Simulation summary

rev-vdW-DF2 run on Ta₅CN₄ (No. 187), substitutional F on the N site (FN) (site 2 of 2), 1/16 substitution finished: density of states N(E) averaged over approximately EF ± 0.4 eV = 0.239 states/eV per atom
MS1 run on ordered Ta₀.₇₅Nb₀.₂₅C (No. 166) finished: density of states N(E) averaged over approximately EF ± 0.4 eV = 0.315 states/eV per atom
r2SCAN+rVV10 run on FePt₂Ni₉ (No. 123), substitutional Ag on the Pt site (AgPt), 1/8 substitution finished: density of states N(E) averaged over approximately EF ± 0.4 eV = 0.877 states/eV per atom, spin polarization near the Fermi level = -65.10 %, net spin magnetic moment per cell = 42.34 Bohr magnetons, maximum local spin moment = 3.194 Bohr magnetons
PBEsol run on Mg₂ZrNi₉ (No. 166), substitutional Hf on the Zr site (HfZr), 1/4 substitution finished: density of states N(E) averaged over approximately EF ± 0.4 eV = 1.020 states/eV per atom
PBEsol run on Sc₂AsSe (No. 194), substitutional Bi on the Sc site (BiSc), 6.25% Bi doping finished: density of states N(E) averaged over approximately EF ± 0.4 eV = 0.425 states/eV per atom
HISS run on BaMg₂AgIn (No. 107) finished: density of states N(E) averaged over approximately EF ± 0.4 eV = 0.616 states/eV per atom
r2SCAN+rVV10 run on Ti6Ni7Al16 (Fm-3m) finished: density of states N(E) averaged over approximately EF ± 0.4 eV = 0.380 states/eV per atom
SOGGA run on Y₈GaP₃Se₄ (No. 166), substitutional Te on the Se site (TeSe) (site 2 of 2), 1/8 substitution finished: density of states N(E) averaged over approximately EF ± 0.4 eV = 0.315 states/eV per atom
PBEsol+D3(BJ) run on SrLa₂Ag (No. 99), neutral La vacancy (VLa) (next to 4 Ag, 8 La and 1 Sr), 32-atom simulation cell finished: density of states N(E) averaged over approximately EF ± 0.4 eV = 1.234 states/eV per atom
PBEsol run on SrCu₂SnSb₂ (No. 164), substitutional Te on the Sb site (TeSb), 1/8 substitution finished: density of states N(E) averaged over approximately EF ± 0.4 eV = 0.221 states/eV per atom
HISS run on Sc₃Ir₂Co (No. 164) finished: density of states N(E) averaged over approximately EF ± 0.4 eV = 0.268 states/eV per atom, spin polarization near the Fermi level = 2.46 %, maximum local spin moment = 1.638 Bohr magnetons
HSE06 run on orthorhombic PtSi (Pnma), Be substituting for Pt, 1 in 16 finished: density of states N(E) averaged over approximately EF ± 0.4 eV = 0.191 states/eV per atom